First-principles data

Crystal	Symmetry	Case	Method	Remark	Compression modulus [GPa]	expt.
trigonal InSc5N6	P-3m1	-	r2SCAN	-	209	-
MnSe	Fm-3m	at 3 GPa	SevenNet-0 (machine-learned potential)	-	76	-
trigonal ordered Cd0.5Hg0.5CaS2	P3m1	-	MACE-MPA-0 (machine-learned potential)	-	40	-
cubic TiVSi	F-43m	-	MACE-MPA-0 (machine-learned potential)	doubtful: the cell is unstable against strain in DFT	112	-
TiSiC2	R3m	-	PBE	-	179	-
fcc Cu	-	-	LDA	-	201	bulk modulus 140 GPa (fcc)
tetragonal Cu2Pt2Co3	I4/mmm	-	PET-OMat-S (machine-learned potential)	-	187	-
monoclinic Hf3Si3N8	Pm	-	MACE-MPA-0+D3(BJ) (machine-learned potential)	-	145	-
orthorhombic ordered InP0.25Sb0.75	Pmm2	-	MACE-MPA-0 (machine-learned potential)	-	44	-
rhombohedral ordered Ga0.75Al0.25N	R-3m	-	MACE-MPA-0 (machine-learned potential)	-	212	-
L12 NbCo3	Pm-3m	-	PBEsol	-	262	-
orthorhombic IrCoRuSi6	Imm2	-	PET-OMat-S (machine-learned potential)	-	168	-
orthorhombic Ag5PS4	Cmc21	-	MACE-MPA-0 (machine-learned potential)	-	16	-
orthorhombic ordered In0.4Ga0.4Al0.2N	C2221	-	PET-OMAD-S (machine-learned potential)	-	161	-
4H-SiC	P63mc	-	PBE	-	213	bulk modulus 220 GPa (4H, 300 K, adiabatic, from measured elastic constants)
orthorhombic ZrHfN	Cmmm	-	SevenNet-l3i5 (machine-learned potential)	-	172	-
monoclinic ordered Si0.1Ge0.9	Cm	-	PET-OMAD-S (machine-learned potential)	-	67	-
orthorhombic Al6CuRu5	Cmmm	-	PET-OMAD-S (machine-learned potential)	-	186	-
monoclinic InYN2	C2/m	C2/m order	PET-OMat-S (machine-learned potential)	-	147	-
rock salt CaO	-	-	rigid-ion Morse (force field)	-	120	bulk modulus 105.9 GPa (rocksalt)
orthorhombic TaTi2ZrSi8	C222	-	PET-OMat-S (machine-learned potential)	-	141	-
tetragonal Au2NiO4	I41/a	-	PET-OMAD-S (machine-learned potential)	-	150	-
HfVC	P3m1	-	MACE-MPA-0 (machine-learned potential)	-	150	-
cubic Ba3GeSe4	Pm-3m	-	revPBE	-	34	-
hexagonal WO2	P63/mmc	-	rVV10	-	112	-
Ti4C3N	Pm-3m	-	PBEsol	-	277	-
orthorhombic Pb2Si	Imm2	-	PET-OMAD-S (machine-learned potential)	-	37	-
Sn3TiS4Se4	P3m1	-	PBE+D3(BJ)	-	36	-
monoclinic VTaO4	P21/c	-	PET-OMat-S (machine-learned potential)	-	205	-
trigonal Hg2CdSTe2	P3m1	-	LDA	-	50	-
rhombohedral ordered Al0.5Ga0.5N	R-3m	-	PET-OMAD-S+D3(BJ) (machine-learned potential)	-	270	-
CoGeTe2	C2/m	-	MACE-MPA-0 (machine-learned potential)	-	64	-